compound  theory  remark  longest O-C bond length within the adsorbate [Å]  longest C-C bond length within the adsorbate [Å]
BH2OC(CH3)(CHC(CH3)(O)) adsorbed on the Rh(100) surface  rev-vdW-DF2  a lower, chelated state may have been missed; some starts fell apart, so it may be short-lived  1.40  1.52